Relaxed structures from a DFT study of interstitial H in amorphous In-Si-Zn oxide (In:Si:Zn = 3:1:2)

They can include metastable forms and reference structures, such as a clean host or a free molecule. Learned potentials proposed many of the starting structures, and made any amorphous part.

A periodic cell (In30O85Si10Zn20), relaxed in r2SCAN:
145
Lattice="12.1842 0 0 0 12.1842 0 0 0 12.1842" pbc="T T T"
O 11.262 2.354 0.016
O 9.366 4.056 0.114
O 9.233 10.142 0.069
In 11.386 10.433 0.106
O 4.46 10.517 0.072
Si 9.636 2.44 0.227
O 1.404 7.576 0.485
In 1.885 4.036 0.584
Si 2.976 10.949 0.609
In 7.899 5.625 0.702
O 3.111 0.382 0.793
O 5.881 6.635 0.833
O 3.744 3.042 0.925
O 9.147 7.524 0.861
O 0.198 0.016 1.034
Zn 4.821 4.706 1.085
In 11.476 7.236 1.083
O 0.083 5.061 1.232
O 3.782 8.133 1.323
In 6.021 11.3 1.321
O 3.042 5.628 1.446
Si 2.491 7.158 1.625
O 6.128 1.582 1.736
O 9.107 1.901 1.673
Si 5.29 7.792 1.85
O 6.283 9.081 1.788
O 11.582 9.284 1.829
In 8.459 9.276 1.86
O 2.447 10.391 2.07
Zn 11.958 1.633 2.213
O 1.544 2.744 2.492
In 3.267 1.457 2.57
O 8.404 5.175 2.611
O 5.882 4.124 2.693
O 7.749 11.238 2.689
Zn 9.209 0.324 2.848
In 0.533 10.833 2.824
Si 5.965 2.533 3.043
Zn 9.103 3.439 3.04
O 4.841 11.643 3.031
Zn 11.829 4.778 3.068
O 11.072 6.603 3.071
O 1.845 7.396 3.105
O 11.015 2.997 3.242
O 11.06 12.011 3.306
O 4.997 7.2 3.361
O 8.832 8.505 3.68
Zn 3.455 10.598 3.78
O 4.671 2.159 3.908
O 2.089 0.189 4.023
O 7.33 2.398 3.992
Zn 2.108 3.892 4.022
In 9.122 6.425 4.114
Zn 6.327 11.437 4.245
In 5.68 5.392 4.291
In 11.945 7.856 4.442
O 3.491 5.11 4.696
O 9.302 0.997 4.831
In 3.198 7.255 4.778
O 0.147 9.949 4.83
O 9.3 4.364 4.92
O 0.482 4.588 4.914
Zn 11.522 2.983 5.126
O 7.172 6.678 5.069
O 3.134 9.394 5.188
Si 7.882 1.568 5.306
Si 1.757 0.98 5.447
In 7.765 8.928 5.36
In 10.799 11.6 5.352
O 2.48 2.444 5.472
O 6.007 9.98 5.469
O 0.119 1.261 5.573
O 6.86 0.414 5.737
O 10.35 7.255 5.653
O 1.31 7.388 5.839
O 9.233 10.315 6.069
O 5.71 4.521 6.244
Si 9.033 4.016 6.44
In 3.823 3.732 6.507
Zn 1.027 5.586 6.533
O 8.108 2.634 6.556
In 1.315 9.393 6.603
O 2.01 0.056 6.744
O 4.448 7.333 6.782
In 4.548 9.44 6.87
O 10.506 3.475 6.998
In 6.528 6.345 7.076
O 8.461 5.201 7.345
O 7.748 8.13 7.319
Zn 9.898 8.081 7.292
O 10.997 11.896 7.455
O 2.588 5.035 7.637
Zn 6.426 11.905 7.556
Zn 9.108 11.293 7.683
Zn 0.254 1.015 7.758
O 11.769 8.937 7.82
O 5.762 1.478 8
O 11.947 5.484 8.038
O 2.783 9.788 7.989
Si 11.4 3.988 8.299
O 3.502 2.559 8.372
O 0.387 2.877 8.418
O 5.749 10.328 8.416
Zn 7.593 2.116 8.545
Zn 2.556 11.598 8.591
O 8.062 0.274 8.753
In 3.62 6.656 8.799
Zn 7.404 9.261 8.792
O 5.8 6.277 9.041
Si 4.573 1.542 9.068
O 9.736 7.264 9.097
In 11.474 10.579 9.152
O 1.723 7.385 9.342
O 0.841 12.108 9.337
In 8.764 5.352 9.438
In 11.865 7.246 9.424
O 9.232 10.078 9.356
O 7.454 3.704 9.481
In 2.129 3.807 9.458
O 3.975 0.149 9.604
O 10.434 4.053 9.6
In 5.677 4.447 10.182
O 3.726 4.999 10.256
O 4.178 8.272 10.325
Zn 5.149 10.115 10.41
O 5.123 2.253 10.478
O 6.977 9.05 10.666
O 11.953 9.146 10.677
In 8.636 11.683 10.766
O 10.827 11.872 10.813
O 1.046 4.787 10.911
O 7.772 6.385 10.932
Zn 5.932 7.404 10.867
In 2.13 8.6 10.942
In 9.056 8.219 10.988
O 1.873 2.289 11.086
In 0.4 0.865 11.224
O 8.747 1.671 11.29
O 10.953 6.644 11.303
In 11.31 4.577 11.561
O 1.909 10.541 11.648
Zn 3.608 1.715 11.668
O 6.765 12.066 11.705
In 6.748 2.009 11.964
O 6.409 4.098 12.145

A periodic cell (HIn30O85Si10Zn20, charge +1), relaxed in r2SCAN:
146
Lattice="12.1842 0 0 0 12.1842 0 0 0 12.1842" pbc="T T T"
O 9.299 4.049 0.022
Si 9.534 2.438 0.139
O 4.352 10.507 0.091
In 11.249 10.548 0.325
O 1.361 7.424 0.46
In 7.879 5.619 0.627
Si 2.855 10.921 0.617
O 2.94 0.361 0.748
O 9.177 10.876 0.671
In 1.924 3.793 0.803
O 5.905 6.633 0.832
O 9.153 7.807 0.79
O 3.821 2.889 0.931
In 11.391 7.376 0.977
O 0.174 0.079 1.063
Zn 4.837 4.629 1.084
O 0.191 4.861 1.163
O 3.715 8.019 1.205
In 5.923 11.336 1.328
O 3.057 5.503 1.448
O 9.101 1.882 1.603
Si 2.459 7.013 1.592
O 6.168 1.562 1.728
Si 5.233 7.766 1.805
O 6.147 9.11 1.77
In 8.283 9.348 1.878
O 11.713 9.271 2.019
O 2.409 10.375 2.106
Zn 9.174 0.05 2.291
Zn 11.85 1.604 2.288
O 8.475 5.215 2.506
In 3.361 1.346 2.609
O 1.585 2.585 2.585
O 5.946 4.116 2.691
O 7.544 11.266 2.791
In 0.564 10.988 2.928
Si 6.044 2.521 3.044
Zn 9.071 3.432 2.986
Zn 11.811 4.788 3.015
O 11.066 6.616 2.978
O 4.722 11.71 3.026
O 1.87 7.305 3.081
O 10.967 3.037 3.192
O 10.926 12.024 3.249
O 4.93 7.198 3.321
O 8.724 8.558 3.695
Zn 3.433 10.56 3.815
O 4.773 2.137 3.934
O 7.455 2.38 3.934
In 9.086 6.492 4.012
O 2.112 0.134 4.1
Zn 2.062 3.827 4.066
In 0.008 7.987 4.054
In 5.661 5.409 4.271
Zn 6.23 11.61 4.279
O 3.466 5.103 4.669
In 3.206 7.24 4.833
O 0.415 4.529 4.852
O 9.283 4.525 4.904
O 0.136 10.005 4.851
O 7.152 6.744 5.042
O 9.508 1.259 5.13
Zn 11.369 2.903 5.104
H 10.082 8.558 5.206
O 3.103 9.355 5.193
Si 7.984 1.65 5.334
In 10.739 11.701 5.336
In 7.631 9.02 5.38
Si 1.753 0.993 5.489
O 0.119 1.235 5.496
O 2.513 2.438 5.472
O 10.393 7.684 5.517
O 5.932 10.154 5.562
O 6.973 0.474 5.732
O 1.23 7.401 5.737
O 9.201 10.348 6.019
O 5.686 4.6 6.229
Si 8.999 4.104 6.414
Zn 0.965 5.577 6.413
O 7.965 2.81 6.525
In 3.803 3.796 6.49
In 1.185 9.336 6.65
O 4.455 7.387 6.785
O 1.984 0.172 6.854
O 10.434 3.444 6.94
In 4.476 9.499 6.913
In 6.554 6.38 7.074
O 8.49 5.308 7.338
O 7.798 8.177 7.329
Zn 9.953 8.072 7.425
O 11.064 11.787 7.476
Zn 6.452 11.885 7.504
O 2.547 5.137 7.575
Zn 9.158 11.31 7.681
Zn 0.233 0.964 7.801
O 11.821 5.465 7.826
O 5.681 1.404 8
O 11.765 8.89 7.985
O 2.707 9.826 7.958
Si 11.367 3.957 8.223
O 0.371 2.855 8.334
O 3.494 2.675 8.354
Zn 7.532 2.122 8.489
O 5.72 10.367 8.474
Zn 2.506 11.583 8.648
O 8.056 0.289 8.713
In 3.611 6.71 8.766
Zn 7.38 9.303 8.809
O 5.791 6.306 9.021
Si 4.504 1.603 9.053
O 9.866 7.125 9.093
In 11.431 10.503 9.311
O 7.361 3.724 9.408
In 2.077 3.894 9.4
O 1.764 7.572 9.412
O 9.194 10.097 9.373
O 0.801 12.071 9.448
O 10.4 3.978 9.527
In 8.764 5.279 9.451
In 12.002 6.888 9.537
O 3.781 0.32 9.716
In 5.603 4.487 10.147
O 3.648 5.078 10.243
O 0.702 5.059 10.344
O 4.333 8.309 10.308
O 5.055 2.33 10.451
Zn 5.301 10.231 10.515
O 7.107 9.122 10.738
Zn 6.051 7.451 10.815
In 8.573 11.709 10.784
O 7.812 6.423 10.9
In 9.238 8.186 10.865
O 10.759 11.877 10.851
O 11.292 9.073 11.02
In 2.429 8.488 11.121
In 0.323 0.907 11.23
O 8.592 1.671 11.242
O 1.736 2.505 11.175
O 10.829 6.486 11.39
In 11.343 4.465 11.544
Zn 3.478 1.632 11.574
O 6.589 12.009 11.614
O 1.783 10.372 11.707
In 6.61 2.003 11.915
O 11.153 2.34 12.066
O 6.369 4.118 12.1

A periodic cell (HIn30O85Si10Zn20, charge +1), relaxed in HSE06:
146
Lattice="12.1842 0 0 0 12.1842 0 0 0 12.1842" pbc="T T T"
O 9.304 4.052 0.025
Si 9.539 2.444 0.128
O 4.377 10.503 0.102
In 11.208 10.572 0.324
O 1.362 7.41 0.479
In 7.854 5.574 0.627
Si 2.874 10.905 0.617
O 9.16 10.887 0.682
O 2.952 0.342 0.754
In 1.928 3.753 0.819
O 5.909 6.626 0.826
O 9.182 7.856 0.783
O 3.818 2.868 0.929
O 0.159 0.079 1.047
In 11.381 7.427 0.98
Zn 4.827 4.607 1.095
O 0.206 4.804 1.153
O 3.718 7.997 1.214
In 5.934 11.33 1.332
O 3.047 5.483 1.452
O 9.141 1.885 1.596
Si 2.462 6.994 1.602
O 6.192 1.582 1.727
Si 5.238 7.751 1.805
O 6.152 9.092 1.767
In 8.278 9.349 1.883
O 11.713 9.299 1.998
O 2.407 10.375 2.104
Zn 9.169 0.053 2.287
Zn 11.857 1.595 2.33
O 8.501 5.226 2.49
In 3.37 1.326 2.605
O 1.605 2.565 2.599
O 5.952 4.128 2.704
O 7.541 11.258 2.789
In 0.562 10.974 2.914
Si 6.047 2.53 3.04
Zn 9.082 3.433 2.991
Zn 11.811 4.8 3
O 11.076 6.638 2.966
O 4.732 11.708 3.019
O 1.875 7.296 3.087
O 10.975 3.048 3.21
O 4.938 7.181 3.317
O 10.947 12.022 3.255
O 8.694 8.547 3.695
Zn 3.43 10.564 3.809
O 4.769 2.145 3.908
O 7.453 2.39 3.934
In 9.075 6.499 4.005
O 2.124 0.134 4.113
Zn 2.084 3.823 4.072
In 0.018 7.974 4.063
In 5.658 5.408 4.287
Zn 6.236 11.599 4.284
O 3.475 5.122 4.684
O 0.442 4.553 4.836
In 3.212 7.244 4.83
O 0.154 9.985 4.836
O 9.284 4.549 4.908
O 7.146 6.731 5.05
O 9.485 1.236 5.12
Zn 11.405 2.944 5.115
H 10.086 8.568 5.205
O 3.136 9.336 5.18
Si 7.975 1.652 5.33
In 10.739 11.711 5.332
In 7.645 9.021 5.394
Si 1.758 1.007 5.488
O 0.128 1.254 5.478
O 2.53 2.446 5.481
O 10.391 7.692 5.504
O 5.951 10.148 5.58
O 6.952 0.493 5.732
O 1.239 7.409 5.735
O 9.205 10.36 6.009
O 5.671 4.61 6.24
Si 9.002 4.115 6.411
Zn 0.97 5.585 6.417
O 7.976 2.817 6.514
In 3.796 3.816 6.505
In 1.174 9.327 6.648
O 4.454 7.387 6.813
O 1.973 0.212 6.866
O 10.438 3.464 6.938
In 4.476 9.488 6.905
In 6.549 6.38 7.078
O 8.48 5.305 7.341
O 7.804 8.169 7.324
Zn 9.964 8.061 7.427
O 11.069 11.794 7.459
Zn 6.431 11.887 7.513
O 2.546 5.142 7.583
Zn 9.171 11.332 7.677
Zn 0.234 0.971 7.8
O 11.812 5.479 7.815
O 2.7 9.845 7.915
O 5.659 1.401 8.002
O 11.765 8.912 7.986
Si 11.364 3.977 8.232
O 0.359 2.868 8.335
O 3.505 2.706 8.365
Zn 7.509 2.131 8.464
O 5.708 10.347 8.47
Zn 2.481 11.584 8.649
O 8.04 0.294 8.702
In 3.612 6.704 8.778
Zn 7.385 9.306 8.801
O 5.797 6.289 9.03
Si 4.492 1.613 9.056
O 9.873 7.124 9.108
In 11.412 10.508 9.316
O 7.347 3.73 9.4
In 2.072 3.893 9.404
In 8.748 5.278 9.444
O 1.76 7.559 9.43
O 9.18 10.118 9.372
O 10.385 4.002 9.521
In 12.003 6.873 9.537
O 0.773 12.064 9.46
O 3.742 0.35 9.711
In 5.59 4.466 10.137
O 3.648 5.069 10.229
O 0.666 5.034 10.301
O 4.317 8.272 10.326
O 5.059 2.319 10.454
Zn 5.292 10.144 10.517
O 7.108 9.083 10.722
Zn 6.062 7.416 10.824
In 8.566 11.732 10.774
O 10.734 11.889 10.846
O 7.844 6.405 10.922
In 9.243 8.179 10.87
O 11.268 9.108 11.024
In 2.42 8.457 11.139
In 0.301 0.914 11.226
O 8.578 1.687 11.247
O 1.727 2.499 11.18
O 10.874 6.508 11.405
Zn 3.461 1.608 11.563
In 11.34 4.482 11.551
O 6.615 12.02 11.642
O 1.829 10.347 11.697
In 6.605 1.997 11.918
O 11.144 2.354 12.014
O 6.353 4.109 12.09

A periodic cell (HIn30O85Si10Zn20, charge +1), relaxed in r2SCAN:
146
Lattice="12.1842 0 0 0 12.1842 0 0 0 12.1842" pbc="T T T"
O 11.197 2.298 0.035
O 9.352 4.035 0.112
O 4.36 10.551 0.05
Si 9.558 2.422 0.258
In 11.126 10.581 0.391
O 1.355 7.407 0.461
O 9.044 10.698 0.489
In 7.95 5.688 0.624
Si 2.86 10.918 0.583
O 2.843 0.37 0.683
In 2.012 3.868 0.663
O 3.871 2.901 0.831
O 5.912 6.68 0.775
O 9.122 7.751 0.769
Zn 4.872 4.674 1.049
In 11.396 7.439 0.955
O 0.238 4.785 1.144
O 3.693 8.039 1.185
O 0.08 0.099 1.288
In 5.933 11.385 1.297
O 3.084 5.53 1.457
Si 2.445 7.029 1.617
O 6.147 1.596 1.737
O 9.092 1.919 1.73
O 6.104 9.145 1.744
Si 5.216 7.785 1.769
In 8.218 9.321 1.835
O 11.698 9.316 1.997
Zn 12.009 1.917 2.066
O 2.447 10.373 2.077
In 3.353 1.336 2.541
O 1.667 2.66 2.502
O 8.432 5.284 2.544
O 5.921 4.154 2.664
Zn 8.982 0.322 2.798
O 7.506 11.272 2.769
O 11.102 6.639 2.912
In 0.614 10.956 2.945
Si 5.974 2.567 3.038
Zn 9.092 3.524 3.017
Zn 11.874 4.858 2.99
O 4.716 11.747 2.996
O 1.844 7.321 3.094
O 11.016 3.085 3.189
O 4.933 7.203 3.279
H 10.304 10.421 3.286
O 10.565 11.361 3.328
O 8.848 8.639 3.639
Zn 3.472 10.549 3.776
O 4.662 2.224 3.891
O 7.338 2.425 3.976
Zn 2.143 3.862 3.999
O 2.11 0.123 4.063
In 9.156 6.522 4.052
In 5.715 5.451 4.248
In 12.019 7.954 4.252
Zn 6.216 11.49 4.272
O 3.506 5.119 4.657
O 9.324 1.028 4.772
O 0.503 4.596 4.818
In 3.2 7.255 4.797
O 9.278 4.436 4.868
O 0.173 10.041 4.882
O 7.198 6.761 5.023
Zn 11.53 3.001 5.07
O 3.153 9.374 5.173
O 0.031 1.173 5.269
Si 7.902 1.586 5.28
Si 1.677 0.983 5.431
In 7.842 8.989 5.405
O 2.408 2.442 5.466
O 10.419 7.396 5.526
O 6.035 10.008 5.482
In 10.773 11.658 5.482
O 6.871 0.448 5.727
O 1.275 7.437 5.781
O 9.204 10.418 6.145
O 5.727 4.577 6.192
In 3.815 3.8 6.437
Si 9.05 4.032 6.383
Zn 0.993 5.616 6.425
O 8.115 2.659 6.522
In 1.276 9.383 6.658
O 1.839 0.169 6.822
O 4.467 7.363 6.762
O 10.523 3.433 6.895
In 4.577 9.466 6.858
In 6.584 6.368 7.045
O 8.509 5.218 7.308
Zn 10.116 7.959 7.302
O 7.828 8.124 7.345
Zn 6.469 11.909 7.54
O 2.579 5.137 7.565
O 11.03 11.916 7.579
Zn 9.154 11.327 7.803
Zn 0.28 0.962 7.935
O 11.889 5.443 7.869
O 11.817 8.987 7.945
O 2.825 9.86 7.928
O 5.725 1.455 7.969
Si 11.406 3.938 8.219
O 3.51 2.68 8.3
O 0.42 2.851 8.331
O 5.767 10.362 8.443
Zn 7.566 2.143 8.517
Zn 2.55 11.587 8.631
In 3.633 6.718 8.748
O 8.038 0.311 8.798
Zn 7.421 9.268 8.79
Si 4.543 1.645 9.016
O 5.806 6.307 8.997
O 9.938 7.154 9.061
O 7.424 3.74 9.433
In 2.114 3.9 9.37
In 8.818 5.312 9.407
O 1.77 7.574 9.404
O 9.22 10.115 9.443
In 11.458 10.485 9.372
O 10.433 3.957 9.519
O 0.863 12.025 9.502
In 12.035 6.85 9.588
O 3.818 0.359 9.675
In 5.649 4.515 10.138
O 3.674 5.077 10.244
O 4.33 8.297 10.3
O 5.09 2.374 10.407
O 0.769 5.024 10.421
Zn 5.297 10.191 10.475
O 7.079 9.12 10.705
Zn 6.061 7.44 10.819
In 8.543 11.714 10.831
O 7.85 6.432 10.86
In 9.247 8.222 10.851
O 10.82 11.898 10.921
O 1.746 2.462 11.136
In 2.433 8.468 11.133
O 11.301 9.066 11.082
In 0.4 0.839 11.321
O 8.637 1.661 11.35
O 10.845 6.461 11.392
Zn 3.513 1.612 11.512
In 11.349 4.441 11.558
O 6.552 12.093 11.604
O 1.781 10.363 11.692
In 6.62 2.056 11.924
O 6.42 4.164 12.092

A periodic cell (HIn30O85Si10Zn20, charge +1), relaxed in HSE06:
146
Lattice="12.1842 0 0 0 12.1842 0 0 0 12.1842" pbc="T T T"
O 11.186 2.308 0.017
O 9.36 4.048 0.107
O 4.391 10.536 0.061
Si 9.554 2.436 0.249
In 11.087 10.623 0.376
O 1.359 7.405 0.481
O 9.02 10.712 0.487
In 7.952 5.686 0.623
Si 2.888 10.9 0.579
O 2.886 0.347 0.697
In 2.034 3.834 0.688
O 3.884 2.889 0.827
O 5.924 6.676 0.778
O 9.132 7.776 0.759
In 11.392 7.498 0.965
O 0.259 4.718 1.147
Zn 4.883 4.664 1.061
O 3.704 8.023 1.195
O 0.083 0.108 1.256
In 5.941 11.381 1.304
O 3.086 5.52 1.446
Si 2.457 7.017 1.624
O 6.162 1.611 1.746
O 9.102 1.932 1.721
Si 5.226 7.772 1.776
O 6.113 9.129 1.753
In 8.218 9.321 1.834
Zn 12.02 1.944 2.045
O 11.674 9.37 1.966
O 2.442 10.366 2.068
In 3.368 1.315 2.543
O 1.693 2.636 2.511
O 8.474 5.299 2.527
O 5.931 4.165 2.685
Zn 8.97 0.336 2.798
O 7.508 11.269 2.767
O 11.121 6.672 2.908
In 0.615 10.964 2.917
Si 5.976 2.576 3.042
Zn 9.102 3.531 3.019
Zn 11.875 4.878 2.986
O 4.725 11.737 2.997
O 1.858 7.305 3.098
O 11.023 3.098 3.187
H 10.349 10.454 3.245
O 4.937 7.186 3.28
O 10.584 11.392 3.328
O 8.801 8.62 3.638
Zn 3.464 10.539 3.764
O 4.658 2.23 3.873
O 7.334 2.43 3.983
Zn 2.155 3.844 4.013
O 2.104 0.117 4.062
In 9.14 6.529 4.055
In 5.699 5.447 4.271
In 12.011 7.946 4.283
Zn 6.225 11.483 4.28
O 3.505 5.128 4.676
O 9.312 1.027 4.77
O 0.516 4.597 4.81
In 3.195 7.253 4.793
O 9.279 4.447 4.874
O 0.183 10.027 4.855
O 7.186 6.739 5.034
Zn 11.535 3.008 5.065
O 3.173 9.353 5.164
O 0.035 1.178 5.271
Si 7.897 1.59 5.282
Si 1.677 0.983 5.427
In 7.844 8.993 5.416
O 2.423 2.433 5.474
O 10.402 7.402 5.521
O 6.044 10.007 5.503
In 10.764 11.659 5.473
O 6.867 0.458 5.731
O 1.275 7.441 5.781
O 9.19 10.437 6.135
O 5.704 4.586 6.21
Si 9.053 4.038 6.386
Zn 0.996 5.612 6.425
O 8.121 2.664 6.518
In 3.805 3.811 6.456
In 1.272 9.384 6.645
O 1.835 0.178 6.819
O 4.462 7.361 6.79
O 10.521 3.443 6.901
In 4.573 9.452 6.853
In 6.581 6.366 7.053
O 8.504 5.215 7.312
Zn 10.128 7.955 7.313
O 7.831 8.116 7.339
Zn 6.448 11.908 7.549
O 2.573 5.134 7.574
O 11.025 11.923 7.556
Zn 9.165 11.345 7.804
Zn 0.276 0.963 7.92
O 11.884 5.444 7.862
O 11.814 9.026 7.924
O 2.817 9.872 7.894
O 5.701 1.45 7.969
Si 11.401 3.946 8.229
O 3.512 2.697 8.31
O 0.405 2.853 8.344
O 5.755 10.342 8.437
Zn 7.543 2.145 8.5
Zn 2.528 11.585 8.633
O 8.018 0.308 8.795
In 3.633 6.705 8.757
Zn 7.423 9.272 8.781
Si 4.531 1.65 9.021
O 5.813 6.29 9.007
O 9.957 7.146 9.08
O 7.412 3.746 9.418
In 2.109 3.894 9.376
In 8.809 5.305 9.402
O 1.762 7.555 9.421
O 9.206 10.127 9.444
In 11.441 10.489 9.37
O 10.427 3.979 9.523
O 0.835 12.021 9.503
In 12.041 6.814 9.594
O 3.788 0.378 9.671
In 5.643 4.493 10.132
O 3.677 5.062 10.223
O 4.314 8.258 10.311
O 5.094 2.363 10.409
O 0.742 4.996 10.394
Zn 5.285 10.112 10.474
O 7.08 9.088 10.692
Zn 6.074 7.41 10.819
In 9.257 8.222 10.85
In 8.528 11.733 10.827
O 7.886 6.423 10.868
O 10.793 11.92 10.903
In 2.425 8.439 11.143
O 11.276 9.109 11.084
O 1.74 2.453 11.151
In 0.364 0.861 11.295
O 8.623 1.682 11.351
O 10.898 6.486 11.42
Zn 3.503 1.592 11.509
In 11.352 4.461 11.58
O 6.569 12.115 11.638
O 1.836 10.343 11.672
In 6.616 2.06 11.938
O 6.42 4.164 12.082

A periodic cell (HIn30O85Si10Zn20, charge +1), relaxed in r2SCAN:
146
Lattice="12.1842 0 0 0 12.1842 0 0 0 12.1842" pbc="T T T"
O 11.167 2.3 0.001
O 9.313 4.022 0.077
O 4.359 10.524 0.086
Si 9.537 2.413 0.244
In 11.171 10.604 0.262
O 9.092 10.642 0.429
O 1.302 7.49 0.542
In 7.902 5.646 0.627
Si 2.859 10.923 0.597
O 2.918 0.368 0.721
In 1.9 3.849 0.745
O 5.885 6.667 0.797
O 9.156 7.726 0.779
O 3.79 2.94 0.887
Zn 4.808 4.682 1.045
In 11.373 7.215 0.962
O 0.171 0.025 1.064
O 0.141 4.892 1.126
O 3.67 8.034 1.212
In 5.929 11.412 1.302
O 3.002 5.538 1.477
O 6.12 1.598 1.706
O 9.087 1.9 1.717
Si 2.409 7.05 1.665
Si 5.203 7.782 1.784
O 6.099 9.138 1.759
In 8.206 9.322 1.799
O 11.55 9.303 2.029
O 2.406 10.374 2.093
Zn 11.861 1.619 2.239
O 1.568 2.631 2.545
O 8.476 5.253 2.522
In 3.315 1.358 2.564
O 5.918 4.164 2.638
H 10.737 9.331 2.574
O 7.563 11.282 2.741
Zn 9.107 0.274 2.828
Si 5.96 2.573 3.008
Zn 9.077 3.477 3.031
Zn 11.835 4.775 2.994
O 11.126 6.613 2.966
In 0.624 11.001 2.98
O 4.729 11.74 3.013
O 11 3.026 3.227
O 1.839 7.345 3.156
O 4.92 7.201 3.295
O 10.988 11.964 3.286
O 8.905 8.619 3.581
Zn 3.487 10.543 3.779
O 4.654 2.24 3.869
O 7.313 2.431 3.962
Zn 2.143 3.85 4.027
In 9.153 6.498 4.041
O 2.098 0.163 4.087
In 5.712 5.436 4.241
Zn 6.254 11.474 4.257
In 12.081 7.813 4.385
O 3.513 5.114 4.676
O 9.264 1.015 4.802
O 0.501 4.606 4.828
In 3.238 7.255 4.837
O 0.167 9.951 4.85
O 9.251 4.43 4.87
O 7.201 6.764 4.993
Zn 11.535 3.001 5.104
O 3.152 9.385 5.185
Si 7.848 1.591 5.281
In 7.868 8.984 5.35
O 6.045 9.973 5.441
In 10.786 11.665 5.375
Si 1.74 1.007 5.488
O 0.099 1.253 5.501
O 2.481 2.46 5.496
O 10.397 7.344 5.548
O 6.794 0.471 5.724
O 1.343 7.402 5.875
O 9.196 10.448 6.045
O 5.749 4.584 6.192
Si 9.026 4.029 6.386
O 8.074 2.667 6.522
In 3.85 3.803 6.473
Zn 1.031 5.565 6.463
In 1.289 9.401 6.659
O 1.963 0.135 6.83
O 4.49 7.375 6.764
O 10.499 3.426 6.896
In 4.593 9.486 6.853
In 6.594 6.388 7.03
O 8.493 5.214 7.317
Zn 10.073 7.939 7.307
O 7.842 8.139 7.308
O 11.062 11.838 7.494
Zn 6.461 11.93 7.547
O 2.607 5.135 7.592
Zn 9.163 11.328 7.722
Zn 0.275 0.951 7.838
O 11.879 5.43 7.866
O 11.829 8.92 7.937
O 2.838 9.827 7.949
O 5.718 1.465 8.018
Si 11.392 3.925 8.215
O 3.498 2.679 8.335
O 0.404 2.839 8.349
O 5.777 10.368 8.44
Zn 7.571 2.146 8.517
O 8.062 0.311 8.747
Zn 2.56 11.564 8.652
In 3.644 6.741 8.758
Zn 7.431 9.273 8.768
O 5.817 6.311 8.986
Si 4.522 1.637 9.053
O 9.904 7.149 9.06
In 11.445 10.484 9.29
In 2.11 3.914 9.398
In 8.796 5.312 9.419
O 1.782 7.562 9.445
O 9.214 10.102 9.371
O 7.411 3.728 9.46
O 10.401 3.939 9.502
O 0.848 12.032 9.45
In 12.025 6.879 9.553
O 3.814 0.341 9.707
In 5.636 4.521 10.139
O 3.675 5.104 10.253
O 4.344 8.308 10.316
O 5.05 2.376 10.449
O 0.746 5.042 10.413
Zn 5.321 10.222 10.5
O 7.104 9.123 10.697
Zn 6.069 7.45 10.801
In 8.543 11.696 10.78
O 10.769 11.918 10.801
O 7.828 6.429 10.879
In 9.253 8.221 10.859
O 11.321 9.066 11.021
In 0.343 0.889 11.227
O 1.72 2.496 11.159
In 2.447 8.46 11.163
O 8.617 1.641 11.337
O 10.807 6.434 11.331
In 11.316 4.401 11.5
Zn 3.481 1.656 11.559
O 6.548 12.056 11.577
O 1.795 10.355 11.697
In 6.62 2.047 11.897
O 6.376 4.155 12.099
